First-principles data

[PBEsol, quasi-harmonic to first order] orthorhombic B2Ru2Y (Fddd): direction-averaged linear CTE at 300 K from PBEsol = 4.9 ppm/K, average αL (PBEsol, 300–1000 K) = 6.0 ppm/K, mode-averaged Grüneisen parameter at 300 K calculated with the PBEsol functional = 1.17, PBEsol temperature derivative of pressure at constant volume at 300 K = 2.79 MPa/K
[PBEsol, quasi-harmonic to first order] tetragonal Ge2TlYb2 (P4/mbm): direction-averaged linear CTE at 300 K from PBEsol = 19.2 ppm/K, mode-averaged Grüneisen parameter at 300 K calculated with the PBEsol functional = 1.62, PBEsol temperature derivative of pressure at constant volume at 300 K = 2.96 MPa/K
[PBEsol, quasi-harmonic to first order] tetragonal NdRu2Si2 (I4/mmm): direction-averaged linear CTE at 300 K from PBEsol = 6.9 ppm/K, average αL (PBEsol, 300–1000 K) = 7.4 ppm/K, mode-averaged Grüneisen parameter at 300 K calculated with the PBEsol functional = 1.37
[PBEsol, quasi-harmonic to first order] Ti2BN (Cmcm): direction-averaged linear CTE at 300 K from PBEsol = 5.8 ppm/K, average αL (PBEsol, 300–1000 K) = 7.4 ppm/K, mode-averaged Grüneisen parameter at 300 K calculated with the PBEsol functional = 1.40
[PBEsol, quasi-harmonic to first order] tetragonal B2MoTa2 (P4/mbm): direction-averaged linear CTE at 300 K from PBEsol = 4.8 ppm/K, average αL (PBEsol, 300–1000 K) = 5.7 ppm/K, mode-averaged Grüneisen parameter at 300 K calculated with the PBEsol functional = 1.54
[PBEsol, quasi-harmonic to first order] trigonal Al4C4Zr (P-3m1): direction-averaged linear CTE at 300 K from PBEsol = 6.1 ppm/K, average αL (PBEsol, 300–1000 K) = 7.8 ppm/K, mode-averaged Grüneisen parameter at 300 K calculated with the PBEsol functional = 1.32
[PBEsol, quasi-harmonic to first order] monoclinic Ge2IrTh2 (C2/m): direction-averaged linear CTE at 300 K from PBEsol = 8.3 ppm/K, average αL (PBEsol, 300–1000 K) = 8.1 ppm/K, mode-averaged Grüneisen parameter at 300 K calculated with the PBEsol functional = 1.53
[PBEsol, quasi-harmonic to first order] cubic AlAuZr (F-43m): direction-averaged linear CTE at 300 K from PBEsol = 7.6 ppm/K, average αL (PBEsol, 300–1000 K) = 8.0 ppm/K, mode-averaged Grüneisen parameter at 300 K calculated with the PBEsol functional = 1.52
[PBEsol, quasi-harmonic to first order] orthorhombic B2RuY (Pnma): direction-averaged linear CTE at 300 K from PBEsol = 7.1 ppm/K, average αL (PBEsol, 300–1000 K) = 8.4 ppm/K, mode-averaged Grüneisen parameter at 300 K calculated with the PBEsol functional = 1.54, PBEsol temperature derivative of pressure at constant volume at 300 K = 4.10 MPa/K
[PBEsol, quasi-harmonic to first order] NaHoIn6 (Fm-3m): direction-averaged linear CTE at 300 K from PBEsol = 22.6 ppm/K, mode-averaged Grüneisen parameter at 300 K calculated with the PBEsol functional = 1.92, PBEsol temperature derivative of pressure at constant volume at 300 K = 3.27 MPa/K
[PBEsol, quasi-harmonic to first order] YTcB2 (Pnma): direction-averaged linear CTE at 300 K from PBEsol = 6.3 ppm/K, average αL (PBEsol, 300–1000 K) = 7.6 ppm/K, mode-averaged Grüneisen parameter at 300 K calculated with the PBEsol functional = 1.42, PBEsol temperature derivative of pressure at constant volume at 300 K = 3.64 MPa/K
[PBEsol, quasi-harmonic to first order] ScZrN2 (R-3m): direction-averaged linear CTE at 300 K from PBEsol = 6.7 ppm/K, average αL (PBEsol, 300–1000 K) = 8.1 ppm/K, mode-averaged Grüneisen parameter at 300 K calculated with the PBEsol functional = 1.68, PBEsol temperature derivative of pressure at constant volume at 300 K = 4.70 MPa/K
[PBEsol, quasi-harmonic to first order] NaCl-type zirconium monophosphide: direction-averaged linear CTE at 300 K from PBEsol = 8.5 ppm/K, average αL (PBEsol, 300–1000 K) = 9.3 ppm/K, mode-averaged Grüneisen parameter at 300 K calculated with the PBEsol functional = 1.77
[PBEsol, quasi-harmonic to first order] KW2O6 (P4/mmm): direction-averaged linear CTE at 300 K from PBEsol = 3.9 ppm/K, average αL (PBEsol, 300–1000 K) = 5.1 ppm/K, mode-averaged Grüneisen parameter at 300 K calculated with the PBEsol functional = 1.08, PBEsol temperature derivative of pressure at constant volume at 300 K = 2.69 MPa/K
[PBEsol, quasi-harmonic to first order] K2LaBrF4 (P4/mmm): direction-averaged linear CTE at 300 K from PBEsol = 28.6 ppm/K, mode-averaged Grüneisen parameter at 300 K calculated with the PBEsol functional = 1.47
[PBEsol, quasi-harmonic to first order] EuGe2-type barium disilicide: direction-averaged linear CTE at 300 K from PBEsol = 10.7 ppm/K, average αL (PBEsol, 300–1000 K) = 11.5 ppm/K, mode-averaged Grüneisen parameter at 300 K calculated with the PBEsol functional = 1.13, PBEsol temperature derivative of pressure at constant volume at 300 K = 1.76 MPa/K; vs expt.: BaSi2 (Pnma): linear thermal expansion coefficient 8.2 10⁻⁶/K (293 to 923 K)
[PBEsol, quasi-harmonic to first order] cubic zirconium monoboride: direction-averaged linear CTE at 300 K from PBEsol = 5.8 ppm/K, average αL (PBEsol, 300–1000 K) = 6.8 ppm/K, mode-averaged Grüneisen parameter at 300 K calculated with the PBEsol functional = 1.21, PBEsol temperature derivative of pressure at constant volume at 300 K = 2.88 MPa/K
[PBEsol, quasi-harmonic to first order] rocksalt scandium nitride: direction-averaged linear CTE at 300 K from PBEsol = 8.1 ppm/K, average αL (PBEsol, 300–1000 K) = 9.6 ppm/K, mode-averaged Grüneisen parameter at 300 K calculated with the PBEsol functional = 1.81, PBEsol temperature derivative of pressure at constant volume at 300 K = 5.07 MPa/K; vs expt.: linear thermal expansion coefficient 8.1 10⁻⁶/K (Debye-Scherrer X-ray diffraction)
[PBEsol, quasi-harmonic to first order] orthorhombic CaPbSn (Cmcm): direction-averaged linear CTE at 300 K from PBEsol = 22.3 ppm/K, mode-averaged Grüneisen parameter at 300 K calculated with the PBEsol functional = 1.86, PBEsol temperature derivative of pressure at constant volume at 300 K = 2.73 MPa/K
[PBEsol, quasi-harmonic to first order] cubic NbOsSn (F-43m): direction-averaged linear CTE at 300 K from PBEsol = 6.9 ppm/K, average αL (PBEsol, 300–1000 K) = 7.3 ppm/K, mode-averaged Grüneisen parameter at 300 K calculated with the PBEsol functional = 1.82
[PBEsol, quasi-harmonic to first order] rocksalt strontium sulfide (Fm-3m): direction-averaged linear CTE at 300 K from PBEsol = 13.4 ppm/K, average αL (PBEsol, 300–1000 K) = 14.0 ppm/K, mode-averaged Grüneisen parameter at 300 K calculated with the PBEsol functional = 1.43; vs expt.: linear thermal expansion coefficient 14 10⁻⁶/K (rock salt, 298 K)
[PBEsol, quasi-harmonic to first order] rhombohedral strontium hexafluorosilicate (R-3m): direction-averaged linear CTE at 300 K from PBEsol = 26.8 ppm/K, mode-averaged Grüneisen parameter at 300 K calculated with the PBEsol functional = 1.76
[PBEsol, quasi-harmonic to first order] hexagonal ordered Hf0.5Zr0.5 (P-6m2): direction-averaged linear CTE at 300 K from PBEsol = 6.4 ppm/K, average αL (PBEsol, 300–1000 K) = 6.7 ppm/K, mode-averaged Grüneisen parameter at 300 K calculated with the PBEsol functional = 1.09
[PBEsol, quasi-harmonic to first order] sulvanite-type copper tantalum sulfide (P-43m): direction-averaged linear CTE at 300 K from PBEsol = 12.5 ppm/K, average αL (PBEsol, 300–1000 K) = 13.2 ppm/K, mode-averaged Grüneisen parameter at 300 K calculated with the PBEsol functional = 0.89, PBEsol temperature derivative of pressure at constant volume at 300 K = 1.65 MPa/K
[PBEsol, quasi-harmonic to first order] cubic InNNi3 (Pm-3m): direction-averaged linear CTE at 300 K from PBEsol = 11.6 ppm/K, average αL (PBEsol, 300–1000 K) = 12.8 ppm/K, mode-averaged Grüneisen parameter at 300 K calculated with the PBEsol functional = 2.16
[PBEsol, quasi-harmonic to first order] tetragonal Cu4PS (P4/mmm): direction-averaged linear CTE at 300 K from PBEsol = 19.4 ppm/K, mode-averaged Grüneisen parameter at 300 K calculated with the PBEsol functional = 2.37, PBEsol temperature derivative of pressure at constant volume at 300 K = 6.83 MPa/K
[PBEsol, quasi-harmonic to first order] MnP-type nickel germanide: direction-averaged linear CTE at 300 K from PBEsol = 11.8 ppm/K, average αL (PBEsol, 300–1000 K) = 12.6 ppm/K, mode-averaged Grüneisen parameter at 300 K calculated with the PBEsol functional = 1.80
[PBEsol, quasi-harmonic to first order] orthorhombic B4MgRh (Cmmm): direction-averaged linear CTE at 300 K from PBEsol = 7.4 ppm/K, average αL (PBEsol, 300–1000 K) = 9.4 ppm/K, mode-averaged Grüneisen parameter at 300 K calculated with the PBEsol functional = 1.52, PBEsol temperature derivative of pressure at constant volume at 300 K = 4.52 MPa/K
[PBEsol, quasi-harmonic to first order] perovskite-type BNdRh3: direction-averaged linear CTE at 300 K from PBEsol = 8.1 ppm/K, average αL (PBEsol, 300–1000 K) = 8.9 ppm/K, mode-averaged Grüneisen parameter at 300 K calculated with the PBEsol functional = 1.84, PBEsol temperature derivative of pressure at constant volume at 300 K = 4.61 MPa/K
[PBEsol, quasi-harmonic to first order] tetragonal barium selenate (I41/a): direction-averaged linear CTE at 300 K from PBEsol = 13.4 ppm/K, average αL (PBEsol, 300–1000 K) = 14.4 ppm/K, mode-averaged Grüneisen parameter at 300 K calculated with the PBEsol functional = 1.25, PBEsol temperature derivative of pressure at constant volume at 300 K = 2.55 MPa/K
[PBEsol, quasi-harmonic to first order] cubic AlTi2W (Fm-3m): direction-averaged linear CTE at 300 K from PBEsol = 7.0 ppm/K, average αL (PBEsol, 300–1000 K) = 7.6 ppm/K, mode-averaged Grüneisen parameter at 300 K calculated with the PBEsol functional = 1.42
[PBEsol, quasi-harmonic to first order] tetragonal AsCaPt (I41md): direction-averaged linear CTE at 300 K from PBEsol = 11.5 ppm/K, average αL (PBEsol, 300–1000 K) = 12.0 ppm/K, mode-averaged Grüneisen parameter at 300 K calculated with the PBEsol functional = 1.59